First-principles data

gas-phase reaction Sb(OEt)3 → SbH(OEt)2 + MeCHO by PBE0-D3(BJ) => magnitude of the transition state's imaginary frequency 502 cm-1, C-H distance in the transition state (breaking bond) 1.453 Å, Sb-O distance in the transition state (breaking bond) 2.388 Å, Sb-H distance in the transition state (forming bond) 1.881 Å
adsorbate-free Co(0001), surface Co atom (bonded to 9 Co, and to N of the adsorbate; level with the adsorbate-free surface's top heavy atom) beside intact adsorbed pyrrole, coverage 1.19 per nm² by RPBE ΔSCF on r2SCAN+rVV10 geometries (remark: its lab check passed, but had no case like this; its calibration, in a metal, may not carry over; about the mean of a spin-split line) => core-level Co 2p3/2 binding energy (from the Fermi level, calibrated to one measured line) 778.18 eV
gas-phase dissociation IrH(chd)⁻ → Ir(chd) + H⁻, chd: 1,3-cyclohexadiene by ωB97M-V//ωB97X-D3(BJ) (remark: not checked against measurements) => dissociation energy at 0 K 3.66 eV
zinc-blende GaAs, substitutional lead on the gallium site, charge +1, no free-carrier scattering, 1e20 defects/cm³ by PBEsol (partly with r2SCAN force constants) + T-matrix and Boltzmann transport (remark: the same calculation in r2SCAN missed its lab check on dopants that give free carriers; the defect's scattering is probably a little low; from a small supercell, whose images affect the defect strongly) => lattice thermal conductivity at 300 K (free paths limited by boundaries to 20 nm) 5.03 W/(m K), lattice thermal conductivity at 300 K (free paths limited by boundaries to 100 nm) 9.34 W/(m K), lattice thermal conductivity at 300 K (free paths limited by boundaries to 1000 nm) 14.8 W/(m K)
InGaZnO4 (P2/m), hydrogen-zinc pair (H_i–Zn_Ga), Ga and Zn ordered in rows, charge 0 by DFT-r2SCAN (remark: such values missed their lab check, which had only other elements) => initial-state Zn 2p binding-energy shift from the perfect crystal (one atom 1.0 Å from the defect's centre) 0.07 eV, initial-state Zn 2p binding-energy shift from the perfect crystal (mean over 2 atoms 2.8 Å from the defect's centre) 0.14 eV, initial-state In 3d binding-energy shift from the perfect crystal (one atom 3.1 Å from the defect's centre) 0.09 eV, initial-state Zn 2p binding-energy shift from the perfect crystal (mean over 2 atoms 3.8 Å from the defect's centre) -0.12 eV, initial-state Zn 2p binding-energy shift from the perfect crystal (mean over 2 atoms 4.0 Å from the defect's centre) -0.14 eV
SiH2Br* decomposition to SiH2* + Br* on the Si termination of C49-TiSi2(021) in the a < c < b cell setting by r2SCAN+rVV10//rev-vdW-DF2 (remark: not checked against measurements) => reaction energy (each species adsorbed separately) -0.54 eV
Si (Fd-3m), in shear on (001) along [110], other stresses relaxed by HSE06 on r2SCAN geometries (remark: the same calculation in r2SCAN missed its lab check; a rough estimate, from a coarse k-mesh) => ideal shear strength (estimated at r2SCAN's peak strain) 16.4 GPa
antipolar o-Hf0.5Zr0.5O2 (Pbca) with 6.25% Ga cation substitution compensated by 1.56% vacancies on the O sublattice, clamped to the polar phase's (111) plane at -1% biaxial strain, in its own lowest orientation, one quasi-random Hf15Zr15Ga2O63 cell by HSE06 on r2SCAN+rVV10 geometries (remark: not checked against measurements) => highest filled level relative to the polar Pca21 film's (aligned at the anions) 0.02 eV, lowest empty level relative to the polar Pca21 film's (aligned at the anions) -0.04 eV